orthorhombic CuNiRhTi (Pmmm, No. 47) | OFR2 | ΔH_f: -0.49 eV/atom